DFT results

monoclinic hafnium(IV) oxide, pair made of a tantalum atom occupying a hafnium lattice site and a barium atom occupying a hafnium lattice site, charge -2, spin 1/2, about C1 symmetry, nucleus: Hf with 7 O at 2.05 to 2.25 Å, 3.49 Å from the atom with the most spin
functional: PBEsol on HSE06 geometries
remark: hardly checked against measurements for such a metal; the isotropic part lacks core polarization
isotropic hyperfine coupling constant of ¹⁷⁷Hf: 5.33 MHz
axial part (A∥ − A_iso)/2 of the ¹⁷⁷Hf hyperfine tensor: -0.25 MHz

hafnium zirconate [Pc], pair made of a missing oxygen atom and an aluminum atom occupying a zirconium lattice site, polar orthorhombic phase, Hf and Zr in alternate (001) planes, charge 0, spin 1/2, on the O site with 2 Hf and 2 Zr at a mean 2.19 Å, about C1 symmetry, nucleus: Hf with 6 O at 2.03 to 2.23 Å, 3.52 Å from the atom with the most spin
functional: HSE
remark: hardly checked against measurements for such a metal; the isotropic part lacks core polarization
isotropic hyperfine coupling constant of ¹⁷⁷Hf: 83.2 MHz
axial part (A∥ − A_iso)/2 of the ¹⁷⁷Hf hyperfine tensor: 10.2 MHz